{"compound": "intermetallic Ca6MgNi", "space_group": "R-3m", "method": "r²SCAN", "colour CIELAB (L*)": 87, "colour CIELAB (a*)": 2, "colour CIELAB (b*)": 6, "colour CIELAB (C*)": 6}
{"compound": "CaPd6Ga12", "space_group": "R-3m", "method": "r²SCAN", "colour CIELAB (L*)": 84, "colour CIELAB (a*)": 1, "colour CIELAB (b*)": -1, "colour CIELAB (C*)": 2}
{"compound": "Lu4CoB13", "space_group": "P4/mnc", "method": "r²SCAN", "colour CIELAB (L*)": 72, "colour CIELAB (a*)": 0.00, "colour CIELAB (b*)": 9, "colour CIELAB (C*)": 9}
{"compound": "ScPd4In", "space_group": "C2/m", "method": "r²SCAN", "colour CIELAB (L*)": 79, "colour CIELAB (a*)": 1, "colour CIELAB (b*)": 7, "colour CIELAB (C*)": 7}
{"compound": "intermetallic CaPdZn", "space_group": "C2/m", "method": "r²SCAN", "colour CIELAB (L*)": 85, "colour CIELAB (a*)": -1, "colour CIELAB (b*)": 10, "colour CIELAB (C*)": 10}
{"compound": "intermetallic Ni2CuGa", "space_group": "P4/mmm", "method": "r²SCAN", "colour CIELAB (L*)": 81, "colour CIELAB (a*)": 2, "colour CIELAB (b*)": 4, "colour CIELAB (C*)": 4}
{"compound": "titanium niobium aluminum boride TiNb2AlB8", "space_group": "P6/mmm", "method": "r²SCAN", "colour CIELAB (L*)": 77, "colour CIELAB (a*)": 4, "colour CIELAB (b*)": 3, "colour CIELAB (C*)": 5}
{"compound": "molybdenum iridium platinum boride Mo2Ir2PtB5", "space_group": "Imm2", "method": "r²SCAN", "colour CIELAB (L*)": 75, "colour CIELAB (a*)": 4, "colour CIELAB (b*)": -2, "colour CIELAB (C*)": 5}